Calculated properties

GeSi2Te6 in C2/c | r2SCAN+rVV10 | bulk modulus 21 GPa
Li3VS4 in P-43m | HSE | calculated band gap 3.0 eV
TaCo2Al5 in I4/mmm | r²SCAN | calculated band gap 0.0 eV
NaInSe2 in R-3m, temperature: 300, carriers: electrons, doping: 19 | strained cells' stresses (r2SCAN+rVV10) | longitudinal modulus, as AMSET was given it 84 GPa